Task: estimate the r²SCAN+rVV10, averaged at 300 K result for HfI2Se (space group Pnma, orthorhombic).
Answer: average effective mass of holes 0.967 m₀

Q: What does r²SCAN+rVV10 give for the sodium scandium sulfide NaScS2 (space group R-3m, rhombohedral)?
A: The atomic volume is 19.8 Å³/atom.

Q: What does DFT-PBEsol give for Rb2Pd2TlBi (space group Pm)?
A: The E_f is -0.27 eV per atom.

Task: estimate the DFT-r2SCAN result for BaPd4Ge12 (space group Im-3).
Answer: ρ_calc 7.18 g/cm3, signed distance to the hull of all other phases (positive above) 99 meV/atom, energy of cohesion 4.04 eV per atom and density of states at the Fermi energy 0.48 per eV per atom

Q: What does DFT-PBEsol give for the lithium scandium copper arsenide Li2ScCu2As2 (space group R-3m, rhombohedral)?
A: The calculated energy gap is 0.00 eV.

Q: What does DFT-PBEsol give for Ra3Mg2Hg (space group P4/mmm)?
A: The net magnetic moment μ is 0.00 μB per atom.

Task: estimate the r²SCAN, for one domain at 0 K result for K3TaO4 (space group Pmn21).
Answer: abs(d_33) 43.7 pC/N

Q: What does r²SCAN+rVV10 give for BBrHf (space group R3m, rhombohedral)?
A: The photon-energy span of the optically clear window above the lowest-lying plasmon mode is 0.18 eV, the width of the hyperbolic energy window is 0.17 eV, the CIE 1976 a,b chroma is 12, the lightness L* is 71, the a* is -6 and the b* (yellowness/blueness) is 10.

Task: estimate the DFT-r2SCAN result for MgNi3Be2 intermetallic (space group P4/mmm, tetragonal).
Answer: signed spin polarisation of the current (majority +, minority −) 0.0 %

Task: estimate the r²SCAN+rVV10 result for C4I8OY9 (space group Pmmn, orthorhombic).
Answer: E_f -1.43 eV per atom

Task: estimate the DFT-r2SCAN result for AsSe3Zr3 (space group Cm, monoclinic).
Answer: E_f -1.45 eV per atom

Q: What does r²SCAN+rVV10 give for Hf3PdPt2Sn3 (space group P3m1)?
A: The atomic volume is 21.0 Å³/atom.

Task: estimate the r²SCAN+D4 result for NbOBr2F (space group Imm2).
Answer: calculated energy gap 1.87 eV

Q: What does r²SCAN+rVV10 give for Sr2Pr5Pt7 (space group Pnma)?
A: The ρ_calc is 10.79 g/cm3, the signed distance to the hull of all other phases (positive above) is 11 meV/atom and the density of states at the Fermi energy is 0.53 per eV per atom.

Task: estimate the DFT-r2SCAN result for the potassium copper selenide K3Cu4Se4 (space group C2/m, monoclinic).
Answer: calculated energy gap 0.00 eV

Task: estimate the DFT-PBEsol result for MoAs2 (space group C2/m).
Answer: square-wire resistivity ρ (w = 8 nm, T = 300 K) 41.1 uOhm cm

Task: estimate the DFT-r2SCAN result for BaAg2 intermetallic (space group P6/mmm, hexagonal).
Answer: width of the hyperbolic energy window 0.00 eV, CIE 1976 a,b chroma 6, lightness L* 81, a* -3, b* (yellowness/blueness) 6 and smallest principal plasma frequency ħω_p 3.28 eV

Task: estimate the r²SCAN+rVV10, for the best-conducting or the mean polarisation result for 1T-NiTe2 (space group P-3m1, trigonal).
Answer: lowest plasmon energy ħω_p (highest-conductivity or averaged polarization) 18.46 eV

Q: What does DFT-r2SCAN give for CaPb2S3 (space group P-3m1) (remark: without LO-TO splitting)?
A: The highest Γ-point phonon frequency is 268 cm-1.

Q: What does DFT-PBEsol give for TbTl9 intermetallic (space group Cmmm, orthorhombic)?
A: The average linear CTE at 300 K from full quasi-harmonic PBEsol calculations is 37.4 ppm/K, the fraction of the positive thermal expansion canceled by negative-Grüneisen modes at 300 K (PBEsol) is 0.0 % and the adiabatic compression heating coefficient at 300 K calculated with PBEsol is 16.0 K/GPa.

Q: What does DFT-PBEsol give for LaIr3Al2 (space group P6/mmm)?
A: The ω_ln is 7.4 meV, the intrinsic London penetration depth is 55 nm, the superconducting coherence length in the clean limit is 35 nm, the spread of SC gap Δ(k) over the FS is 97 % and the product λ⟨ω²⟩ of EPC constant and mean square phonon frequency is 176 meV².

Q: What does r²SCAN, from the optical spectrum give for Sc2Ir6C (space group Fm-3m)?
A: The plasma frequency of the Drude term is 4.92 eV.

Task: estimate the a calculation of effective masses (r²SCAN on HSE06's structure, without spin-orbit coupling) result for inverse spinel Ga2MgO4 (space group Imma, orthorhombic).
Answer: average effective mass of holes 1.85 m₀, electron DOS mass 0.29 m₀, smallest principal value of the conduction-band effective mass tensor 0.27 m₀, heaviest principal electron mass 0.31 m₀, energy separation to the next conduction band at the CBM 2.66 eV and density of states effective mass of holes m_dh 4.79 m₀

Task: estimate the DFT-r2SCAN result for the lutetium osmium boride LuOsB4 (space group Cmmm, orthorhombic).
Answer: atomic volume 9.9 Å³/atom